DFT results

Calculations on Pt$_{3}$Bi$_{4}$ [C2/m] with r2SCAN+rVV10 yield a Pt–Bi nearest-neighbor distance of 2.75 angstrom.

Calculations on TiNiCuIn [F$\bar{4}$3m] with r2SCAN meta-GGA yield a Ni–In nearest-neighbor distance of 2.65 angstrom, a Ti–Cu nearest-neighbor distance of 2.65 angstrom and a Ti–Ni nearest-neighbor distance of 2.65 angstrom.

With r2SCAN+rVV10, we obtain for Na3Bi [P-3c1] a Na–Bi nearest-neighbor distance of 3.13 angstrom.

Calculations on Rh2IrO6 [P42/mnm] with r2SCAN meta-GGA yield an Ir–O nearest-neighbor distance of 1.93 angstrom and a Rh–O nearest-neighbor distance of 1.96 angstrom.

Calculations on Ac$_{2}$GeI$_{2}$ [P$\bar{3}$m1] with r2SCAN+rVV10 yield an Ac–Ge nearest-neighbor distance of 3.19 angstrom and an Ac–I nearest-neighbor distance of 3.42 angstrom.

Calculations on Fe$_{5}$Pd$_{6}$Au [Immm] with r2SCAN meta-GGA yield a Fe–Pd nearest-neighbor distance of 2.60 angstrom, a Fe–Fe nearest-neighbor distance of 2.66 angstrom and a Pd–Au nearest-neighbor distance of 2.76 angstrom.

With r2SCAN meta-GGA, we obtain for TaNbCrFe [F-43m] a Nb–Cr nearest-neighbor distance of 2.65 angstrom, a Ta–Cr nearest-neighbor distance of 2.65 angstrom and a Ta–Fe nearest-neighbor distance of 2.65 angstrom.

Calculations on PmZnSbO [P4/nmm] with r2SCAN meta-GGA yield a Pm–O nearest-neighbor distance of 2.35 angstrom and a Zn–Sb nearest-neighbor distance of 2.71 angstrom.

With r2SCAN meta-GGA, we obtain for Y3Mg3Pd2Cu [P-62m] a Mg–Cu nearest-neighbor distance of 2.68 angstrom, a Mg–Pd nearest-neighbor distance of 2.91 angstrom and an Y–Pd nearest-neighbor distance of 3.00 angstrom.

Calculations on Ag$_{2}$NbF$_{8}$ [C2/m] with r2SCAN+rVV10 yield a Nb–F nearest-neighbor distance of 1.90 angstrom and an Ag–F nearest-neighbor distance of 2.22 angstrom.

Calculations on Rb3S6UY2 [C2/m] with r2SCAN+rVV10 yield an Y–S nearest-neighbor distance of 2.77 angstrom, a U–S nearest-neighbor distance of 2.83 angstrom and a Rb–S nearest-neighbor distance of 3.28 angstrom.

Calculations on La2Ir2Au [Immm] with r2SCAN meta-GGA yield an Ir–Ir nearest-neighbor distance of 2.62 angstrom, an Ir–Au nearest-neighbor distance of 2.81 angstrom and a La–Ir nearest-neighbor distance of 2.95 angstrom.

With r2SCAN+rVV10, we obtain for zirconium oxydifluoride (ZrOF$_{2}$) [Pca2$_{1}$] a Zr–O nearest-neighbor distance of 2.03 angstrom and a Zr–F nearest-neighbor distance of 2.07 angstrom.

With r2SCAN meta-GGA, we obtain for Co$_{5}$Zn$_{2}$SiB$_{2}$ [P4/mbm] a Co–B nearest-neighbor distance of 1.99 angstrom, a Co–Si nearest-neighbor distance of 2.33 angstrom and a Zn–B nearest-neighbor distance of 2.43 angstrom.

With r2SCAN meta-GGA, we obtain for W$_{3}$Al$_{2}$Si$_{4}$ [C2] a W–Si nearest-neighbor distance of 2.52 angstrom, an Al–Si nearest-neighbor distance of 2.54 angstrom and a Si–Si nearest-neighbor distance of 2.54 angstrom.

Calculations on Rb2ZnPd2O6 [C2/m] with r2SCAN meta-GGA yield a Pd–O nearest-neighbor distance of 2.03 angstrom, a Zn–O nearest-neighbor distance of 2.11 angstrom and a Rb–O nearest-neighbor distance of 2.80 angstrom.

Calculations on Rb$_{3}$Ce$_{2}$TmS$_{6}$ [C2/m] with r2SCAN+rVV10 yield a Tm–S nearest-neighbor distance of 2.74 angstrom, a Ce–S nearest-neighbor distance of 2.87 angstrom and a Rb–S nearest-neighbor distance of 3.30 angstrom.

Calculations on low-temperature phase manganese bismuthide with r2SCAN meta-GGA yield a Mn–Bi nearest-neighbor distance of 2.91 angstrom.

With r2SCAN meta-GGA, we obtain for Tl$_{3}$Ag(SeO$_{4}$)$_{2}$ [P$\bar{3}$m1] a Se–O nearest-neighbor distance of 1.64 angstrom, an Ag–O nearest-neighbor distance of 2.49 angstrom and a Tl–O nearest-neighbor distance of 2.62 angstrom.

Calculations on RbCrAs2O7 [P-1] with r2SCAN+U yield an As–O nearest-neighbor distance of 1.66 angstrom, a Cr–O nearest-neighbor distance of 1.97 angstrom and a Rb–O nearest-neighbor distance of 2.86 angstrom.

Calculations on ZrNi$_{12}$B$_{6}$ [R$\bar{3}$m] with r2SCAN meta-GGA yield a Ni–B nearest-neighbor distance of 2.01 angstrom and a Zr–Ni nearest-neighbor distance of 2.97 angstrom.

With r2SCAN meta-GGA, we obtain for Fe3Co4Ge2 [P-3m1] a Fe–Co nearest-neighbor distance of 2.45 angstrom and a Co–Ge nearest-neighbor distance of 2.46 angstrom.

Calculations on CePaS$_{4}$ [I4$_{1}$/amd] with r2SCAN meta-GGA yield a Pa–S nearest-neighbor distance of 2.79 angstrom and a Ce–S nearest-neighbor distance of 2.91 angstrom.

With r2SCAN meta-GGA, we obtain for Y$_{6}$Zn$_{5}$Sn [Immm] an Y–Zn nearest-neighbor distance of 3.00 angstrom and an Y–Sn nearest-neighbor distance of 3.16 angstrom.

With r2SCAN meta-GGA, we obtain for YCoGe [P4/nmm] a Co–Ge nearest-neighbor distance of 2.46 angstrom and an Y–Co nearest-neighbor distance of 2.85 angstrom.

With r2SCAN meta-GGA, we obtain for Mg$_{2}$HfPd$_{8}$ [C2/m] a Mg–Pd nearest-neighbor distance of 2.67 angstrom, a Pd–Pd nearest-neighbor distance of 2.74 angstrom and a Hf–Pd nearest-neighbor distance of 2.75 angstrom.

Calculations on Cs2Na2NpSe4 [C2/m] with r2SCAN+rVV10 yield a Na–Se nearest-neighbor distance of 2.74 angstrom, a Np–Se nearest-neighbor distance of 2.85 angstrom and a Cs–Se nearest-neighbor distance of 3.59 angstrom.

With r2SCAN meta-GGA, we obtain for MnRh$_{2}$Ir$_{5}$ [I4/mmm] an Ir–Ir nearest-neighbor distance of 2.70 angstrom, a Mn–Ir nearest-neighbor distance of 2.70 angstrom and a Rh–Rh nearest-neighbor distance of 2.70 angstrom.

Calculations on C$_{11}$H$_{14}$N$_{2}$O$_{6}$S [P2$_{1}$] with r2SCAN+rVV10 yield a H–N nearest-neighbor distance of 1.01 angstrom, a H–O nearest-neighbor distance of 1.02 angstrom, a C–H nearest-neighbor distance of 1.08 angstrom, a C–O nearest-neighbor distance of 1.22 angstrom, a C–C nearest-neighbor distance of 1.38 angstrom and an O–S nearest-neighbor distance of 1.44 angstrom.

With r2SCAN meta-GGA, we obtain for YNi$_{9}$In$_{2}$ [R$\bar{3}$m] a Ni–Ni nearest-neighbor distance of 2.40 angstrom, a Ni–In nearest-neighbor distance of 2.78 angstrom and an Y–Ni nearest-neighbor distance of 2.81 angstrom.

With r2SCAN+rVV10, we obtain for KAg$_{2}$ScCl$_{6}$ [R3] a Sc–Cl nearest-neighbor distance of 2.50 angstrom, an Ag–Cl nearest-neighbor distance of 2.67 angstrom and a K–Cl nearest-neighbor distance of 2.98 angstrom.

Calculations on C$_{7}$H$_{5}$NSSe [P2$_{1}$/c] with r2SCAN+rVV10 yield a H–N nearest-neighbor distance of 1.03 angstrom, a C–H nearest-neighbor distance of 1.08 angstrom, a C–N nearest-neighbor distance of 1.34 angstrom, a C–C nearest-neighbor distance of 1.39 angstrom, a C–S nearest-neighbor distance of 1.73 angstrom and a C–Se nearest-neighbor distance of 1.82 angstrom.